Computed values

bare W(110) surface, surface W atom (bonded to H and 10 W, and to C of the adsorbate; level with the adsorbate-free surface's top heavy atom; one of 4 alike) beside reacted HfCp2Me2 (split into C10H10Hf (on W) and 2 × CH3 (on W)), surface coverage 0.88 nm⁻²
functional: r²SCAN on r²SCAN+rVV10 geometries
remark: other products may be lower
Bader effective charge of tungsten in the ground state: 0.14 e
net Bader charge of the core-ionized tungsten atom, core-hole charge included: -0.46 e

amorphous oxide with a metal composition of In:Ga:Zn = 1:4:1, O atom (bonded to 3 Ga; 3.86 Å from the defect) at interstitial H (charge +1; as a hydroxyl; nearest metals Ga at 2.5 Å, Zn at 2.5 Å, In at 3.0 Å, Ga at 3.4 Å and In at 3.4 Å)
functional: r2SCAN
remark: not checked against measurements; a learned potential made the glass; without the cell's charged background, about 0.2 eV higher per unit of positive charge; with the core hole its sign may differ
O 1s binding energy shift in the initial-state approximation, relative to the O mean in the pristine film: 0.21 eV
O 1s binding energy shift in the initial-state approximation, relative to the same atom without the defect: 0.02 eV

InGaZnO4 (R3m) containing 3.1×10²¹ cm⁻³ of Nb_Zn defects (25% of Zn sites), gallium and zinc occupying different crystal layers, neutral dopant superlattice, r2SCAN cell parameters of the undoped host, SOC excluded
functional: HSE06 on r²SCAN geometries
remark: not checked against measurements; the valence band edge is ill-defined
mean energy of the majority-spin Nb d level in the conduction band (above the valence band edge): 3.37 eV
bottom of the majority-spin Nb d level in the conduction band (above the valence band edge): 3.27 eV
top of the majority-spin Nb d level in the conduction band (above the valence band edge): 3.47 eV
filling of the majority-spin Nb d level in the conduction band: 100 %
share on Nb of the majority-spin Nb d level in the conduction band: 79 %

low-density a-InGaZnO4 (ρ = 5.24 g/cm³), O atom (neighbours Ga at 1.88 Å (which has 4 O), Ga at 1.90 Å (4 O), Zn at 1.98 Å (4 O)), defect-free, melt-quenched sample 2, broadened by 1 eV, energy scale aligned to the experimental peak of ZnO
functional: LAK with a full core hole on r²SCAN geometries
remark: not checked against measurements; a learned potential made the glass
O K-edge XANES peak height (absolute cross section, peak 1 of 3): 0.97 Mb
absolute height of the 2nd of 3 peaks in the oxygen K-edge absorption spectrum: 0.87 Mb
O K-edge XANES intensity at the top of peak 3 of 3 (as a cross section): 0.35 Mb

pair of neutral Pd and Au atoms in vacuum, lowest-lying state found, central collision (b = 0), energy in the centre-of-mass frame
functional: scalar-relativistic PBE0
remark: not checked against measurements
minimum interatomic separation R_min in a collision at 1 eV: 2.005 Å
minimum interatomic separation R_min in a collision at 3 eV: 1.904 Å
minimum interatomic separation R_min in a collision at 10 eV: 1.723 Å
minimum interatomic separation R_min in a collision at 30 eV: 1.504 Å
minimum interatomic separation R_min in a collision at 100 eV: 1.233 Å
minimum interatomic separation R_min in a collision at 300 eV: 0.985 Å

gas-phase dissociative ionization e⁻ + SiHEt2 → SiEt2 + H⁺ + 2 e⁻
functional: PBE0-D3(BJ)//ωB97X-D3(BJ)
remark: not checked against measurements
0 K thermochemical limit for the reaction: 16.52 eV

clean (001) surface of monoclinic HfO2, ordered monolayer of the phosphonic acid C6H7O3P (R-PO(OH)2 → RPO3H* + H*, R = phenyl, H* on a surface anion)
functional: r²SCAN+rVV10 on rev-vdW-DF2 geometries
remark: not checked against measurements; a small difference, which magnifies errors; at one density or more, includes a rearrangement of the surface; at one density or more, protons moved, so the layer isn't quite the equation's product
ΔE per added molecule (2.53 → 3.79 molecules/nm², ΔE < 0 favorable): -3.1 eV

H-covered (000-1) surface of GaN, reaction GaH(g) + H* → GaH2* (insertion in a surface bond) at a surface N atom, 75% H coverage of the top-layer atoms, lateral cell area 1.05 nm²
functional: ωB97M-V//r²SCAN+rVV10
remark: not checked against measurements
adsorption energy prior to reaction, negative for binding: -1.44 eV
energy change on going from the separated reactants to the product: -1.50 eV

α-cristobalite SiO2(101) terminated by 4.9 non-geminal single silanol groups per nm², reaction O-SiMe2(NMe2)* + O3 → O-SiMe(NMe2)(CH2-OOOH)* (oxidant's insertion; following O-H* + SiMe2(NMe2)2 → O-SiMe2(NMe2)* + HNMe2; the grafted Si is bonded to one O of the surface), 1.63 nm² surface cell
functional: HSE06-D3(BJ)//r²SCAN+rVV10
remark: not checked against measurements; one determinant describes ozone poorly
ΔETS with reactants at infinite separation as reference: 0.62 eV
energy barrier of the reverse step: 2.34 eV

(0001)-oriented α-Al2O3 with a hydroxylated surface (15.3 bridging OH sites/nm²), band of the torsion of CH3 bonded to Si (3 modes per cell) at the reacting site after the step O-H* + SiMe2(NMe2)2 → O-SiMe2(NMe2)* + HNMe2, cell area 1.4 nm²
functional: r²SCAN+rVV10
remark: such values missed their lab check in r2SCAN+rVV10; the product may have lower forms; less sure, as it couples to atoms that were held
lowest harmonic frequency in the band: 335 1/cm
position of the band's highest-lying mode in the harmonic approximation: 362 1/cm

CH2 on Si-terminated CoSi2(111)
functional: optB88-vdW//rev-vdW-DF2
remark: the same calculation in rev-vdW-DF2 missed its lab check
reaction energy of formation from gaseous CH4 and gaseous H2: 0.80 eV

sigma-9 (221)[1-10] symmetric tilt grain boundary in bcc Mo containing Si, solute coverage of one atom per 0.89 nm²
functional: r2SCAN
remark: not checked against measurements
surface segregation energy from a substitutional site in bulk Mo, solute at its most stable site on either fracture surface (negative if bound): -1.45 eV

aqueous conversion of [In(C8H5O4)(OH)(H2O)4]⁺ (octahedral, singlet, ligand bound by 1 carboxyl O, protonated at carboxyl O) to [In(C8H4O4)(H2O)5]⁺ (pentagonal bipyramidal, singlet, ligand bound by 2 carboxyl O), balanced by liquid water; ligand, in any protonation state: phthalate
functional: PBE0-D3(BJ)/SMD//B3LYP-D4 with no outer waters
remark: not checked against measurements
standard ΔG at 25 °C: 11.4 kJ/mol

Si4O5N2 in the amorphous state, reaction Si-O + HF → Si-F + H-O of one molecule with one Si-O bond, product structure, for one Si–O bond (1.64 Å, Si–O–Si angle 94°) chosen for a low-lying TS, with 3 O and 1 N around the attacked Si and 2 Si around the leaving O
functional: r²SCAN+rVV10
remark: a learned potential made the glass
atoms-in-molecules (AIM) charge on the Si undergoing attack: 3.23 e
net Bader charge on the departing O: -1.48 e
Bader charge of the fluorine from the molecule: -0.86 e
net atomic charge of the transferred H from Bader analysis: 0.66 e

pair of neutral H and Cs atoms in vacuum, different orbitals for different spins, lowest state found
functional: scalar-relativistic r²SCAN
S² expectation value at an internuclear distance of 1.2 Å: 0.00
S² expectation value at an internuclear distance of 1.3 Å: 0.00
S² expectation value at an internuclear distance of 1.4 Å: 0.00
S² expectation value at an internuclear distance of 1.5 Å: 0.00
S² expectation value at an internuclear distance of 1.6 Å: 0.00
S² expectation value at an internuclear distance of 1.8 Å: 0.00

the gas-phase reaction [AlCl2(OtBu)]2 → 2 AlCl2(OtBu)
functional: ωB97M(2)//PBE0-D3(BJ)
remark: not checked against measurements
dissociation enthalpy (T = 298 K): 308.9 kJ/mol

neutral complex [Fe(C4H3O6)(H2O)3] in water, octahedral, sextet, ligand bound by 1 alcohol O and 2 carboxyl O, protonated at alcohol O; ligand, in any protonation state: L-tartrate
functional: B3LYP-D4/C-PCM with no outer waters
largest harmonic vibrational wave number ν̃: 3824 1/cm

initially clean Si(100)-p(2×2) with buckled dimers after adsorption of 10.2 H atoms per nm², 1.18 nm² surface cell
functional: rev-vdW-DF2//r²SCAN+rVV10
remark: a rebuilt layer, which a real surface needn't reach; r2SCAN+rVV10 missed its lab check on level shifts
vacuum level offset between the modified and unmodified surfaces (modified minus unmodified), referenced to the bulk-like region of the slab: -0.30 eV

gas-phase reaction GeH2(NMe2)2 → GeH2(NMe2) + NMe2
functional: a collision-limit estimate on r²SCAN-D4//PBE0-D3(BJ)
remark: not checked against measurements
log10(k∞,max/s⁻¹) at 200 °C: -8.2
log10(k∞,max/s⁻¹) at 300 °C: -3.2
log10(k∞,max/s⁻¹) at 400 °C: 0.2

gaseous ZnI, name: zinc monoiodide
functional: ωB97M-V without VV10//ωB97X-D3(BJ)
μ_tot: 2.27 D

H2 on hydroxylated β-Ga2O3(010) with 5.8 nm⁻² terminal and 5.8 nm⁻² bridging OH, molecular adsorption, coverage 0.73 nm⁻²
functional: HSE06-D3//r²SCAN+rVV10
remark: not checked against measurements
adsorbate binding energy Eb (more negative = stronger binding): -0.12 eV

HfZrO4 (Pc), Al on Hf's site next to a vacancy of O, polar orthorhombic phase, Hf and Zr in alternate (001) planes, charge 0, spin 1/2, on the O site with 2 Hf and 2 Zr at a mean 2.19 Å, about C1 symmetry, nucleus: Zr with 6 O at 2.04 to 2.28 Å, 3.45 Å from the atom with the most spin
functional: PBEsol on HSE06 geometries
remark: hardly checked against measurements for such a metal; the orbital term is left out, and may be large; the isotropic part lacks core polarization
⁹¹Zr anisotropic hyperfine coupling constant b (A∥ = a + 2b): -8.45 MHz

hydroxylated m-ZrO2(-111) with 4.5 × 10¹⁴ bridging OH/cm², reaction O-H* + Ru(EtCp)(NC4H4) → O-Ru(NC4H4)* + EtCpH (Ru(EtCp)(NC4H4) = (ethylcyclopentadienyl)(pyrrolyl)ruthenium), 1.33 nm² supercell
functional: r²SCAN+rVV10
remark: not checked against measurements
energy of the adsorbed products relative to the separated reactants: 0.08 eV
ΔE, separated reactants → separated products: 1.75 eV
reaction energy from the separated reactants to the separated products, with the surface annealed: 1.10 eV
ΔE_des (gaseous product): 1.67 eV

zinc-blende cadmium(II) sulfide (F-43m, no. 216), substitutional Sb on the Cd site, each chemical potential set to the energy per atom of the pure element
functional: HSE06
remark: not checked against measurements
defect formation energy E^f for a mid-gap Fermi level: 1.89 eV
equilibrium charge state for a mid-gap Fermi level: 1 e
formation energy in the +3 charge state with the Fermi level at the valence band maximum: -0.03 eV
formation energy in the +2 charge state with the Fermi level at the valence band maximum: 0.34 eV
formation energy in the +1 charge state with the Fermi level at the valence band maximum: 0.84 eV

reaction TaH2F(g) + e⁻ → TaHF⁺(g) + H(g) + 2e⁻
functional: CCSD(T)//ωB97X-D3(BJ)
remark: not checked against measurements
0 K thermochemical limit for the reaction: 10.86 eV

amorphous oxide with a metal composition of In:Ga:Zn = 1:3:2, O atom (neighbours Ga at 1.89 Å (which has 4 O), Zn at 1.97 Å (4 O), Ga at 2.01 Å (5 O), In at 2.23 Å (5 O); 3.13 Å from the defect) at an O vacancy (charge +2; the missing O was bonded to 2 In and 1 Zn; nearest metals In at 2.2 Å, In at 2.5 Å, Zn at 2.7 Å, Ga at 3.4 Å and Ga at 3.5 Å)
functional: HSE06 on r²SCAN geometries
remark: such values missed their lab check; a learned potential made the glass; includes a lasting rearrangement of the glass
oxygen-17 quadrupolar coupling C_Q: -1.90 MHz
quadrupole asymmetry parameter η: 0.68

step in which adsorbed TaBr5 and adsorbed AlI2 react to give adsorbed TaBr4 and adsorbed AlBrI2 on Al-terminated Al3Ta(110)
functional: optB88-vdW//rev-vdW-DF2
remark: the same calculation in rev-vdW-DF2 missed its lab check; close to its periodic image, so may depend on the cell's size; the top lies below the separated reactants or products
activation energy relative to the separately adsorbed reactants: -0.02 eV

SiH3SiH2SiH2(a) → SiH3SiH2(a) + SiH2(a) on the Si-terminated (111) surface of TiSi2 with the C54 structure
functional: rev-vdW-DF2
remark: not checked against measurements
ΔE_rxn (species adsorbed separately): -0.07 eV

Ni substituting for Al at the Σ7 (321)[-111] symmetric tilt grain boundary in CsCl-type NiAl, 3.26 solute atoms per nm²
functional: r²SCAN + Landauer transport
remark: this method missed its lab check on pure metals' clean boundaries; may not be converged
RA_doped − RA_clean: 0.056 fΩ m²
RA: 0.795 fΩ m²
average reflection probability R: 45.4 %
conductance per area from the Landauer formula: 0.5710 ×10¹⁵ S/m²

(001)-oriented ferroelectric BaTiO3 film (P4mm) sandwiched between short-circuited iridium-terminated IrAl(001) electrodes, 17 cation layers, TiO2-terminated, CsCl-type IrAl strained to match the film, abrupt interfaces, single domain
functional: r²SCAN+rVV10
remark: not checked against measurements
lower principal misfit strain in the electrode fitted to the film (+ tensile, − compressive): -6.2 %
higher principal epitaxial strain of the electrode on the film (tensile positive): -6.2 %

Ru(10-15) with adsorbed PO
functional: rev-vdW-DF2
remark: this method missed its lab check
formation energy w.r.t. H2O(g) + PH3(g) + H2(g): -2.79 eV

a-Si3N4 with 4.3 NH2/nm² and 4.3 NH/nm², full inhibitor layer of chlorotrimethylsilane (bound by SiMe3Cl + H* → SiC3H9* + HCl), 1.16 nm² supercell, coverage of 2.6 molecules/nm²
functional: ωB97M-V//r²SCAN+rVV10
remark: r2SCAN+rVV10 missed its lab check on layers' densities and losses; one patch of a glass that a learned potential made; the full layer is unfavourable at 200 °C and 100 Pa; the slab has a lower form; this layer may not form
total reaction energy of the layer divided by its number of molecules: 0.17 eV
adsorption reaction energy of the weakest-bound molecule in the layer (negative = exothermic): 0.41 eV